Calculated properties

With HSE, we obtain for Cu(i) in cubic ordered InAs0.25P0.75 (space group P-43m) (an ordered alloy) a distance from the Cu atom to its nearest neighbour, P (charge +1) of 2.45 Å.

Calculations on Cu on B's site in zinc-blende BP (space group F-43m) with DD-RSH-CAM yield a distance from the Cu atom to its nearest neighbour, P (charge +1) of 2.14 Å, a displacement of the Cu atom from the lattice site (charge +1) of 0.10 Å, a distance from the Cu atom to its nearest neighbour, P (charge 0) of 2.12 Å, a displacement of the Cu atom from the lattice site (charge 0) of 0.07 Å, a distance from the Cu atom to its nearest neighbour, P (charge -1) of 2.12 Å and a displacement of the Cu atom from the lattice site (charge -1) of 0.06 Å.